Calculated properties

Al3Cu8CoTi4 (P4/mmm, no. 123), at 8 GPa; r²SCAN; net magnetic moment μ 0.31 μ_B/atom
Rh2FeTe4 (P-1, no. 2); LDA; net magnetic moment μ 0.00 μ_B/atom
CuEuSF (P4/nmm, no. 129), +2% uniaxial strain along [001]; LDA; net magnetic moment μ 1.75 μ_B/atom
BaCuMnTe3 (P21/m), on the lattice of BaCuMnSe3; PBEsol; net magnetic moment μ 0.33 μ_B/atom
Al2CuPt2CoTi2 (P-4m2, no. 115); PBEsol (remark: not the ground state); net magnetic moment μ 0.24 μ_B/atom
TaOsAgO6 (P312), +2% biaxial strain in the (0001) plane; HSE06; net magnetic moment μ 0.22 μ_B/atom
Ni2Pt2Fe3Mn3 (P4mm, no. 99); HSE06 (remark: doubtful: it relaxed to a cell whose proportions differ from the given one's by over 8%); net magnetic moment μ 2.45 μ_B/atom
Au2Ag9Mn (P4/mmm, no. 123); revTPSS; net magnetic moment μ 0.35 μ_B/atom
HfZrCoSi2 (I-4m2); LDA; net magnetic moment μ 0.14 μ_B/atom
Sn2Co3Cr2 (R3m, no. 160); BEEF-vdW; net magnetic moment μ 0.72 μ_B/atom
NiPtCo6 (Pmm2, no. 25); PBEsol; net magnetic moment μ 1.35 μ_B/atom
L12 Fe3Ga (Pm-3m), -0.75% uniaxial strain along [111]; r²SCAN; net magnetic moment μ 1.82 μ_B/atom
MnKAs (P4/nmm, no. 129); TASK (remark: not the ground state); net magnetic moment μ 1.37 μ_B/atom
CoTi (P4/mmm, no. 123), on the lattice of TiIr; PBEsol+SOC; net magnetic moment μ 0.00 μ_B/atom
ReMnSr2O6 (Fm-3m, no. 225); AM05 (remark: doubtful); net magnetic moment μ 0.26 μ_B/atom; vs measured: ReMnSr2O6 (double perovskite, P21/c): saturation moment per atom 0.28 μB (4.2 K, at 5 T)
CrCo2CuO4 (C2/m, no. 12), +1.6% biaxial strain in the (001) plane; PBEsol; net magnetic moment μ 0.53 μ_B/atom
CrRu2TaN4 (R3m, no. 160); PBEsol; net magnetic moment μ 0.36 μ_B/atom
IrRuNb2O8 (Imm2, no. 44), +0.5% biaxial strain in the (001) plane; LDA; net magnetic moment μ 0.04 μ_B/atom
ZrHfFeLiO6 (R3, no. 146); HSE06; net magnetic moment μ 0.50 μ_B/atom
Ni5Zn (Cmmm, no. 65); r²SCAN; net magnetic moment μ 0.45 μ_B/atom
V2SnHf2Se10 (P-3m1, no. 164); HSE06; net magnetic moment μ 0.13 μ_B/atom
CrZr2HfC4 (P-1, no. 2), C2/m order; HSE06; net magnetic moment μ 0.26 μ_B/atom
RaSrCaFeS6 (F-43m), spins ferromagnetic; optB88-vdW; net magnetic moment μ 0.30 μ_B/atom
PdPtCo6 (P4/mmm, no. 123), +1.2% uniaxial strain along [110]; PBEsol; net magnetic moment μ 1.39 μ_B/atom